First-principles data

[r²SCAN on HSE06 geometries] BN (boron nitride) in F-43m, vacancy–Si complex (VB–SiB), charge -1, spin 1/2, about Cs symmetry, nucleus: B with 4 N at 1.52 to 1.59 Å, 1.52 Å from the atom with the most spin (remark: in a test radical the isotropic part was over 25% off the all-electron value): isotropic ¹¹B hyperfine coupling a = -22.8 MHz, axial ¹¹B hyperfine coupling b (A∥ = a + 2b) = 2.77 MHz